First-principles data

- BaIn₂Se₄ in Pnma: a learned potential, on a structure that the potential relaxed and DFT didn't mean atomic volume of the structure optimised with a machine-learned potential and not with DFT 26.13 Å³ per atom, MLFF formation energy E_form of the MLFF-optimised structure without DFT re-optimisation -1.189 eV per atom, MLP-predicted formation energy with respect to competing phases for a structure relaxed by the MLP only, without DFT 66 meV atom⁻¹
- Cs2RbPt2Ge2Br in Cmcm: a learned potential, on a structure that the potential relaxed and DFT didn't mean atomic volume of the structure optimised with a machine-learned potential and not with DFT 34.70 Å³ per atom, MLFF formation energy E_form of the MLFF-optimised structure without DFT re-optimisation -0.696 eV per atom, MLP-predicted formation energy with respect to competing phases for a structure relaxed by the MLP only, without DFT 66 meV atom⁻¹
- Zn₂TeO₃F₂ in P2₁/m: a learned potential, on a structure that the potential relaxed and DFT didn't mean atomic volume of the structure optimised with a machine-learned potential and not with DFT 13.74 Å³ per atom, MLFF formation energy E_form of the MLFF-optimised structure without DFT re-optimisation -1.869 eV per atom, MLP-predicted formation energy with respect to competing phases for a structure relaxed by the MLP only, without DFT 49 meV atom⁻¹
- LiCaNbS₄ in Pnma: a learned potential, on a structure that the potential relaxed and DFT didn't mean atomic volume of the structure optimised with a machine-learned potential and not with DFT 23.69 Å³ per atom, MLFF formation energy E_form of the MLFF-optimised structure without DFT re-optimisation -1.466 eV per atom, MLP-predicted formation energy with respect to competing phases for a structure relaxed by the MLP only, without DFT 110 meV atom⁻¹
- Ti₂TcB₄ in Imm2: a learned potential, on a structure that the potential relaxed and DFT didn't mean atomic volume of the structure optimised with a machine-learned potential and not with DFT 9.24 Å³ per atom, MLFF formation energy E_form of the MLFF-optimised structure without DFT re-optimisation -0.864 eV per atom, MLP-predicted formation energy with respect to competing phases for a structure relaxed by the MLP only, without DFT 41 meV atom⁻¹
- Ba₃Pb₅Sb₄ in P4/mmm: a learned potential, on a structure that the potential relaxed and DFT didn't mean atomic volume of the structure optimised with a machine-learned potential and not with DFT 31.04 Å³ per atom, MLFF formation energy E_form of the MLFF-optimised structure without DFT re-optimisation -0.500 eV per atom, MLP-predicted formation energy with respect to competing phases for a structure relaxed by the MLP only, without DFT 114 meV atom⁻¹
- KIn2C4 in Pmma: a learned potential, on a structure that the potential relaxed and DFT didn't mean atomic volume of the structure optimised with a machine-learned potential and not with DFT 20.23 Å³ per atom, MLFF formation energy E_form of the MLFF-optimised structure without DFT re-optimisation -0.030 eV per atom, MLP-predicted formation energy with respect to competing phases for a structure relaxed by the MLP only, without DFT 48 meV atom⁻¹
- KH₃TeO₄ in Pna2₁: a learned potential, on a structure that the potential relaxed and DFT didn't mean atomic volume of the structure optimised with a machine-learned potential and not with DFT 13.43 Å³ per atom, MLFF formation energy E_form of the MLFF-optimised structure without DFT re-optimisation -1.303 eV per atom, MLP-predicted formation energy with respect to competing phases for a structure relaxed by the MLP only, without DFT 31 meV atom⁻¹
- RhHfTe in F4̄3m: a learned potential, on a structure that the potential relaxed and DFT didn't mean atomic volume of the structure optimised with a machine-learned potential and not with DFT 20.80 Å³ per atom, MLFF formation energy E_form of the MLFF-optimised structure without DFT re-optimisation -0.628 eV per atom, MLP-predicted formation energy with respect to competing phases for a structure relaxed by the MLP only, without DFT 303 meV atom⁻¹
- Ba₂Sr₂As in I4/mmm: a learned potential, on a structure that the potential relaxed and DFT didn't mean atomic volume of the structure optimised with a machine-learned potential and not with DFT 50.96 Å³ per atom, MLFF formation energy E_form of the MLFF-optimised structure without DFT re-optimisation -0.532 eV per atom, MLP-predicted formation energy with respect to competing phases for a structure relaxed by the MLP only, without DFT 121 meV atom⁻¹
- Ba2MgMoN4 in Pca21: a learned potential, on a structure that the potential relaxed and DFT didn't mean atomic volume of the structure optimised with a machine-learned potential and not with DFT 17.18 Å³ per atom, MLFF formation energy E_form of the MLFF-optimised structure without DFT re-optimisation -0.859 eV per atom, MLP-predicted formation energy with respect to competing phases for a structure relaxed by the MLP only, without DFT 56 meV atom⁻¹
- KTl₅ in P6/mmm: a learned potential, on a structure that the potential relaxed and DFT didn't mean atomic volume of the structure optimised with a machine-learned potential and not with DFT 31.93 Å³ per atom, MLFF formation energy E_form of the MLFF-optimised structure without DFT re-optimisation -0.012 eV per atom, MLP-predicted formation energy with respect to competing phases for a structure relaxed by the MLP only, without DFT 66 meV atom⁻¹